| formula | space group | theory | energy relative to the rocksalt structure [meV/atom] |
|---|---|---|---|
| BaO | P63/m, no. 176 | r2SCAN | 152.5 |
| TiN | R3m, no. 160 | MACE-MPA-0 (machine-learned potential) | 140.9 |
| CsCl-type SrTe | - | r2SCAN | 269.9 |